Within r2SCAN+rVV10, Zn3Mg2STe4 (R3m, no. 160) (constrained to the Cd3Mg2STe4 lattice) is found to have a calculated band gap of 0.71 eV.